Relaxed structures from a DFT study of RuO(OH) adsorbed on Al/Ru-terminated RuAl(110)

They can include metastable forms and reference structures, such as a clean host or a free molecule. Learned potentials proposed many of the starting structures, and made any amorphous part.

A slab (Al32HO2Ru33), relaxed in rev-vdW-DF2 with the first 32 atoms held:
68
Lattice="10.3674 0 0 -3.4558 9.7744 0 0 0 22.5" pbc="T T F"
Ru 0.864 1.222 6
Al 3.456 1.222 6
Ru 6.048 1.222 6
Al 8.639 1.222 6
Al 0 3.665 6
Ru 2.592 3.665 6
Al 5.184 3.665 6
Ru 7.776 3.665 6
Ru -0.864 6.109 6
Al 1.728 6.109 6
Ru 4.32 6.109 6
Al 6.912 6.109 6
Al -1.728 8.553 6
Ru 0.864 8.553 6
Al 3.456 8.553 6
Ru 6.048 8.553 6
Al 0 0 8.116
Ru 2.592 0 8.116
Al 5.184 0 8.116
Ru 7.776 0 8.116
Ru -0.864 2.444 8.116
Al 1.728 2.444 8.116
Ru 4.32 2.444 8.116
Al 6.912 2.444 8.116
Al -1.728 4.887 8.116
Ru 0.864 4.887 8.116
Al 3.456 4.887 8.116
Ru 6.048 4.887 8.116
Ru -2.592 7.331 8.116
Al 0 7.331 8.116
Ru 2.592 7.331 8.116
Al 5.184 7.331 8.116
Al 8.612 1.181 10.124
Al 1.755 6.15 10.13
Al 3.458 1.226 10.197
Ru 6.043 1.222 10.209
Al -0.001 3.662 10.173
Al 5.182 3.665 10.196
Ru 4.326 6.107 10.21
Al 6.912 6.111 10.189
Ru 6.052 8.547 10.212
Al -1.731 8.55 10.195
Ru 0.859 8.56 10.21
Al 3.456 8.553 10.23
Ru 0.86 1.254 10.291
Ru 2.557 3.662 10.291
Ru 7.804 3.673 10.277
Ru -0.861 6.079 10.273
Ru 7.827 0.079 12.292
Ru 4.392 2.398 12.282
Ru 9.438 2.376 12.269
Ru 6.007 4.941 12.276
Ru 0.887 4.96 12.262
Ru 2.537 7.265 12.291
Ru 7.706 7.354 12.281
Ru -0.787 9.719 12.273
Al 6.885 2.499 12.357
Al 3.481 4.844 12.365
Al -0.055 7.33 12.361
Al 5.107 7.384 12.363
Al 1.804 9.729 12.362
Al -3.396 9.76 12.364
Al 1.906 2.315 12.583
Al 8.536 4.973 12.576
Ru 0.097 3.56 14.022
O 1.605 2.544 14.377
O -1.518 4.822 14.444
H 8.13 4.364 14.922

A slab (Al32HO2Ru33), relaxed in rev-vdW-DF2 with the first 32 atoms held:
68
Lattice="10.3674 0 0 -3.4558 9.7744 0 0 0 22.5" pbc="T T F"
Ru 0.864 1.222 6
Al 3.456 1.222 6
Ru 6.048 1.222 6
Al 8.639 1.222 6
Al 0 3.665 6
Ru 2.592 3.665 6
Al 5.184 3.665 6
Ru 7.776 3.665 6
Ru -0.864 6.109 6
Al 1.728 6.109 6
Ru 4.32 6.109 6
Al 6.912 6.109 6
Al -1.728 8.553 6
Ru 0.864 8.553 6
Al 3.456 8.553 6
Ru 6.048 8.553 6
Al 0 0 8.116
Ru 2.592 0 8.116
Al 5.184 0 8.116
Ru 7.776 0 8.116
Ru -0.864 2.444 8.116
Al 1.728 2.444 8.116
Ru 4.32 2.444 8.116
Al 6.912 2.444 8.116
Al -1.728 4.887 8.116
Ru 0.864 4.887 8.116
Al 3.456 4.887 8.116
Ru 6.048 4.887 8.116
Ru -2.592 7.331 8.116
Al 0 7.331 8.116
Ru 2.592 7.331 8.116
Al 5.184 7.331 8.116
Al 3.365 8.464 10.053
Al 3.472 1.297 10.173
Al 8.681 1.314 10.193
Al 0 3.672 10.173
Ru 2.593 3.699 10.198
Al 5.197 3.665 10.153
Ru 7.777 3.685 10.22
Ru -0.849 6.12 10.204
Al 1.719 6.124 10.226
Ru 4.328 6.105 10.214
Al 6.909 6.137 10.22
Al -1.785 8.533 10.181
Ru 0.869 1.219 10.296
Ru 0.795 8.593 10.281
Ru 5.991 8.621 10.342
Ru 6.087 1.157 10.361
Ru 4.257 9.564 12.102
Ru -0.613 9.673 12.211
Al 1.907 2.399 12.312
Ru 4.396 2.583 12.274
Ru 0.81 4.803 12.284
Ru 5.968 4.834 12.294
Al 8.56 4.912 12.332
Ru -2.543 7.325 12.317
Ru 2.59 7.494 12.273
Ru -0.731 2.528 12.426
Al 7.016 2.542 12.357
Al 3.342 5.014 12.36
Al 0.037 7.199 12.447
Al 5.255 7.215 12.406
Al -3.203 9.72 12.515
Al 5.263 0.223 12.941
O -0.323 1.114 13.815
Ru 8.062 0.992 13.987
O 6.061 0.595 14.614
H 5.649 1.312 15.132

A slab (Al32HO2Ru33), relaxed in rev-vdW-DF2 with the first 32 atoms held:
68
Lattice="10.3674 0 0 -3.4558 9.7744 0 0 0 22.5" pbc="T T F"
Ru 0.864 1.222 6
Al 3.456 1.222 6
Ru 6.048 1.222 6
Al 8.639 1.222 6
Al 0 3.665 6
Ru 2.592 3.665 6
Al 5.184 3.665 6
Ru 7.776 3.665 6
Ru -0.864 6.109 6
Al 1.728 6.109 6
Ru 4.32 6.109 6
Al 6.912 6.109 6
Al -1.728 8.553 6
Ru 0.864 8.553 6
Al 3.456 8.553 6
Ru 6.048 8.553 6
Al 0 0 8.116
Ru 2.592 0 8.116
Al 5.184 0 8.116
Ru 7.776 0 8.116
Ru -0.864 2.444 8.116
Al 1.728 2.444 8.116
Ru 4.32 2.444 8.116
Al 6.912 2.444 8.116
Al -1.728 4.887 8.116
Ru 0.864 4.887 8.116
Al 3.456 4.887 8.116
Ru 6.048 4.887 8.116
Ru -2.592 7.331 8.116
Al 0 7.331 8.116
Ru 2.592 7.331 8.116
Al 5.184 7.331 8.116
Al 5.092 3.577 10.052
Ru 0.879 1.233 10.204
Al 3.446 1.237 10.226
Ru 6.056 1.217 10.214
Al 8.637 1.25 10.22
Al -0.058 3.646 10.181
Al 1.743 6.185 10.172
Al 6.954 6.201 10.193
Al -1.727 8.559 10.172
Ru 0.866 8.587 10.198
Al 3.469 8.553 10.153
Ru 6.05 8.572 10.221
Ru 2.522 3.706 10.281
Ru 7.718 3.735 10.342
Ru -0.859 6.106 10.296
Ru 4.359 6.044 10.363
Ru 5.979 4.676 12.101
Ru 1.116 4.786 12.21
Al 10.286 0.026 12.333
Ru -0.814 2.438 12.318
Ru 4.319 2.607 12.273
Al 0.181 7.285 12.311
Ru 2.67 7.469 12.273
Ru -0.92 9.689 12.284
Ru 4.241 9.722 12.295
Al 5.07 0.126 12.36
Al 1.766 2.312 12.448
Al 6.985 2.329 12.406
Ru -2.455 7.42 12.427
Al 5.289 7.43 12.359
Al -1.474 4.832 12.514
Al 3.534 5.11 12.948
O -2.052 6 13.813
Ru 6.335 5.876 13.985
O 4.334 5.476 14.619
H 3.926 6.199 15.13

A slab (Al32HO2Ru33), relaxed in rev-vdW-DF2 with the first 32 atoms held:
68
Lattice="10.3674 0 0 -3.4558 9.7744 0 0 0 22.5" pbc="T T F"
Ru 0.864 1.222 6
Al 3.456 1.222 6
Ru 6.048 1.222 6
Al 8.639 1.222 6
Al 0 3.665 6
Ru 2.592 3.665 6
Al 5.184 3.665 6
Ru 7.776 3.665 6
Ru -0.864 6.109 6
Al 1.728 6.109 6
Ru 4.32 6.109 6
Al 6.912 6.109 6
Al -1.728 8.553 6
Ru 0.864 8.553 6
Al 3.456 8.553 6
Ru 6.048 8.553 6
Al 0 0 8.116
Ru 2.592 0 8.116
Al 5.184 0 8.116
Ru 7.776 0 8.116
Ru -0.864 2.444 8.116
Al 1.728 2.444 8.116
Ru 4.32 2.444 8.116
Al 6.912 2.444 8.116
Al -1.728 4.887 8.116
Ru 0.864 4.887 8.116
Al 3.456 4.887 8.116
Ru 6.048 4.887 8.116
Ru -2.592 7.331 8.116
Al 0 7.331 8.116
Ru 2.592 7.331 8.116
Al 5.184 7.331 8.116
Al 8.662 1.271 10.128
Ru 0.865 1.226 10.201
Al 3.456 1.211 10.18
Al -0.007 3.679 10.228
Ru 2.583 3.656 10.218
Al 5.158 3.662 10.179
Ru 7.751 3.678 10.24
Ru -0.876 6.112 10.207
Al 1.707 6.079 10.163
Al 6.909 6.128 10.203
Ru 0.871 8.544 10.238
Al 3.428 8.546 10.174
Al -1.738 8.558 10.202
Ru 6.072 1.221 10.261
Ru 4.317 6.14 10.285
Ru 6.006 8.559 10.289
Ru 4.463 9.712 12.239
Ru 2.569 0.052 12.293
Ru 9.385 2.413 12.27
Ru 4.183 2.483 12.261
Ru 6.137 4.732 12.257
Al 3.48 4.897 12.336
Ru 0.897 4.958 12.314
Ru -2.52 7.307 12.289
Ru 2.563 7.327 12.341
Al -3.4 9.772 12.344
Al 5.073 0.049 12.379
Al 1.59 2.489 12.361
Al -1.66 4.88 12.395
Al 0.001 7.385 12.36
Al 6.79 2.276 12.555
Al 5.349 7.141 12.594
O 6.307 0.682 13.617
Ru 3.602 8.515 14.097
O 5.071 7.177 14.508
H 4.801 6.313 14.88

A slab (Al32HO2Ru33), relaxed in rev-vdW-DF2 with the first 32 atoms held:
68
Lattice="10.3674 0 0 -3.4558 9.7744 0 0 0 22.5" pbc="T T F"
Ru 0.864 1.222 6
Al 3.456 1.222 6
Ru 6.048 1.222 6
Al 8.639 1.222 6
Al 0 3.665 6
Ru 2.592 3.665 6
Al 5.184 3.665 6
Ru 7.776 3.665 6
Ru -0.864 6.109 6
Al 1.728 6.109 6
Ru 4.32 6.109 6
Al 6.912 6.109 6
Al -1.728 8.553 6
Ru 0.864 8.553 6
Al 3.456 8.553 6
Ru 6.048 8.553 6
Al 0 0 8.116
Ru 2.592 0 8.116
Al 5.184 0 8.116
Ru 7.776 0 8.116
Ru -0.864 2.444 8.116
Al 1.728 2.444 8.116
Ru 4.32 2.444 8.116
Al 6.912 2.444 8.116
Al -1.728 4.887 8.116
Ru 0.864 4.887 8.116
Al 3.456 4.887 8.116
Ru 6.048 4.887 8.116
Ru -2.592 7.331 8.116
Al 0 7.331 8.116
Ru 2.592 7.331 8.116
Al 5.184 7.331 8.116
Al 1.695 6.045 10.115
Ru 0.87 1.229 10.195
Al 3.463 1.214 10.186
Ru 6.049 1.228 10.229
Al 8.637 1.225 10.162
Al 0.008 3.671 10.227
Ru 2.604 3.651 10.215
Al 5.189 3.685 10.215
Ru 7.788 3.667 10.204
Ru -0.877 6.114 10.213
Al 6.902 6.096 10.182
Al -1.708 8.565 10.213
Al 3.483 8.591 10.231
Ru 4.297 6.145 10.265
Ru 0.911 8.53 10.282
Ru 6.045 8.55 10.278
Ru 2.632 0.074 12.3
Ru 4.25 2.443 12.293
Ru 9.458 2.369 12.271
Al 6.832 2.487 12.327
Ru 0.915 4.944 12.31
Ru 6.108 4.911 12.308
Ru 2.439 7.223 12.28
Ru 7.789 7.241 12.269
Al -3.326 9.729 12.324
Al 5.228 0.095 12.391
Ru 7.881 0.11 12.399
Al 1.648 2.487 12.356
Al -1.649 4.814 12.36
Al 3.53 4.864 12.366
Al -0.096 7.376 12.385
Al 5.221 7.273 12.453
O 4.954 8.513 13.808
Ru 3.01 8.461 14.105
O 1.781 8.653 15.521
H 1.236 9.456 15.605
